Computed values

We ran r²SCAN on the (101̄0) face of trigonal YAg₄Sc₃S₈ (#156) and found that its surface energy σ is 0.59 J/m^2.
We ran r²SCAN on the (101) face of tetragonal LaTh (#123) and found that its surface energy σ is 0.87 J/m^2.
We ran r²SCAN on the (001) face of monoclinic HfZrTeSe₃ (#12) and found that its surface energy σ is 0.04 J/m^2.
We ran r2SCAN+rVV10 on the (110) face of triclinic Mg₇MoInSn₇Sb₁₆ (#1) and found that its surface energy σ is 0.60 J/m^2.
We ran r²SCAN on the (311) face of half-Heusler HfRhAs (remark: may be polar) and found that its surface energy σ is 2.05 J/m^2.
When the (0001) face of rhombohedral Cr₃Ge₂O₇Cl₃ (#160) is calculated with r2SCAN+U+rVV10, the surface energy σ is 0.11 J/m^2.
When the (0001) surface of KLa4P3Te2 (R-3m) is calculated with r²SCAN (remark: may be polar), the surface energy σ is 0.88 J/m^2.
We ran r2SCAN+rVV10 on the (112) face of orthorhombic MgBeF₄ (#63) and found that its surface energy σ is 0.65 J/m^2.
When the (102) surface of Zn2SbI (I-42d) is calculated with r2SCAN+rVV10, the surface energy σ is 0.44 J/m^2.
We ran r²SCAN on the (310) face of cubic VMn₃Co₄ (#229) and found that its surface energy σ is 2.67 J/m^2.
When the (100) face of tetragonal KPt₄Si₄ (#97) is calculated with r²SCAN, the surface energy σ is 0.59 J/m^2.
We ran r²SCAN on the (101) face of orthorhombic Pb₂HfO₆ (#60) and found that its surface energy σ is 1.36 J/m^2.
When the (010) face of orthorhombic Nb₄Pt₄In₃Ga (#25) is calculated with r2SCAN+rVV10, the surface energy σ is 1.56 J/m^2.
We ran r²SCAN on the (101) surface of Ti7O13 (C2/m) and found that its surface energy σ is 0.65 J/m^2.
When the (111) face of cubic TiFeIrGa (#216) is calculated with r2SCAN+rVV10 (remark: may be polar), the surface energy σ is 2.47 J/m^2.
When the (211) face of chalcopyrite AgGaSe₂ is calculated with r²SCAN, the surface energy σ is 0.45 J/m^2.